DFT (PBEsol) predicts that monoclinic Mg₅RhHg (space group No. 12) has a mean atomic volume of 20.0 Å3/atom.
r2SCANh predicts that tetragonal CaMg₂CdSe₄ (space group No. 139) has a mean atomic volume of 22.7 Å3/atom.
DFT (r2SCAN) gives a neutral vacancy on the vanadium sublattice in trigonal VHfNbC₃ (space group No. 156) (24-atom supercell) (remark: doubtful: the average over energy may be far from the value at the Fermi level itself, and can even change the other way) a near-Fermi-level density of states (DOS, window half-width ≈ 0.4 eV) of 0.300 states/eV per atom.
PET-OMAD-S (machine-learned potential) predicts that cubic Ba₃Pt₄Sn₄ (space group No. 217) has an incompressibility of 69 GPa.
DFT (PBEsol) gives trigonal CdZn₂Se₃ (space group No. 156) a computed minimum direct band gap of 0.710 eV.
hybrid DFT (HSE06) predicts that a neutral H interstitial in TlSe-type KInS₂ (32-site supercell, all Δμ = 0 relative to the elemental phases) (remark: doubtful: it includes the strain energy of another functional's geometry) has a formation energy E_f of 2.45 eV.
hybrid DFT (HSE06) predicts that neutral In on the W site in orthorhombic WInO₄ (space group No. 65) (24-atom supercell) (remark: doubtful: the average over energy may be far from the value at the Fermi level itself, and can even change the other way) has a near-Fermi-level density of states (DOS, window half-width ≈ 0.4 eV) of 0.118 states/eV per atom.
SOGGA gives a (100)-oriented film of Cu₈Al (≈8-Å-thick layer, film plane {110} in the underlying cubic frame, outermost Cu exchanged for Ni) (remark: doubtful) a near-Fermi-level density of states (DOS, window half-width ≈ 0.2 eV) of 0.820 states/eV per atom.
HISS gives Ge replacing Ga in cubic Ta₄GaTe₄Se₄ (space group No. 216) (1/4 substitution) a near-Fermi-level density of states (DOS, window half-width ≈ 0.4 eV) of 0.496 states/eV per atom.
hybrid DFT (HSE06) predicts that Se replacing O (3-fold site) in rhombohedral NaRuBi₂O₆ (space group No. 146) (1/18 substitution) has a near-Fermi-level density of states (DOS, window half-width ≈ 0.4 eV) of 0.243 states/eV per atom.
hybrid DFT (HSE06) gives a neutral vacancy on the Sr sublattice (site 2 of 2) in trigonal Sr₃ScTi₂O₉ (space group No. 164) (30-atom supercell) a near-Fermi-level density of states (DOS, window half-width ≈ 0.4 eV) of 0.420 states/eV per atom.
hybrid DFT (HSE06) gives neutral Ge on the Ni site in tetragonal Ti₂PtNiGe₂ (space group No. 115) (24-atom supercell) (remark: doubtful: the moment doesn't fit the electron count, so bands are partly filled on this k-mesh) a computed highest occupied to lowest unoccupied eigenvalue gap of 0.000 eV, a cell spin magnetic moment of 2.75 μB and a largest local spin magnetic moment μ_spin of 0.537 μB.
HLE16 gives the (112̄0) face of trigonal PbRuTeO₆ (space group No. 149) (thickness t = 10.5 Å) a magnetic moment of 0.15 Bohr magnetons per atom.
DFT (r2SCAN) gives N substituting for O (site 1 of 6) in KNaNb2O6 (space group Pm) (1 in 24) a cell spin magnetic moment of 1 μB and a largest local spin magnetic moment μ_spin of 0.664 μB.
DFT (PBEsol) predicts that Zn substituting for Ge in ScFeGe (space group I4/mmm) (1 in 10) has a lattice parameter a of 3.877 Å, a c-axis lattice parameter of 12.52 Å, an average nearest-neighbor distance at the 4-coordinate dopant site of 2.452 Å and a relative change in volume per atom of 0.250 %.
hybrid DFT (HSE06) gives the (1 0 0) face of orthorhombic PbSn₂Te₃ (space group No. 71) (thickness t = 4.5 Å) a computed minimum direct band gap of 1.400 eV.
LAK gives trigonal Hf₃TiSe₈ (space group No. 164) (remark: doubtful: it includes the strain energy of another functional's geometry) a ΔH_mix relative to HfSe₂ (P3̄m1) and TiSe₂ (P3̄m1) of 8.905 meV per atom.
HISS predicts that a neutral Ni interstitial in PdNiIn4 (space group Fmmm) (24-atom cell) has a near-Fermi-level density of states (DOS, window half-width ≈ 0.4 eV) of 0.310 states/eV per atom.
r2SCAN+rVV10 gives the (1 0 0) face of monoclinic CsAuSe₃ (space group No. 15) (thickness t = 9.1 Å) an ionization potential of 4.91 eV.
DFT (PBEsol) predicts that Cu2TeSe3 (space group Cc) has a VRH shear modulus G of 18.86 GPa, a Young's modulus (Voigt–Reuss–Hill average) of 49.38 GPa, a Poisson's ratio (Voigt–Reuss–Hill average) of 0.309, a longitudinal sound velocity v_l (polycrystalline) of 3.334 km/s and a transverse sound velocity v_t of the polycrystalline aggregate of 1.753 km/s.
TM predicts that Li replacing Mg in hexagonal Mg₃Ir₂CuIn₃ (space group No. 189) (1/9 substitution) (remark: doubtful: it includes the strain energy of another functional's geometry) has a ΔE_sub of 0.31 eV.
r2SCAN+SOC predicts that the (1 1 0) face of tetragonal Nb₃Au₂ (space group No. 139) (thickness t = 7.2 Å) has a near-Fermi-level density of states (DOS, window half-width ≈ 0.2 eV) of 0.776 states/eV per atom.
DFT (r2SCAN) predicts that tetragonal Ti₂Rh (space group No. 139) has a lattice parameter a of 3.050 Å and a c-axis lattice parameter of 9.808 Å. As measured, it has a = 3.06, c = 9.81 Å (MoSi2 type, alloy with 30 at.% Rh).
r2SCAN+D3(BJ)-ATM gives tetragonal AlAsS₄ (space group No. 82) a mean atomic volume of 23.5 Å3/atom.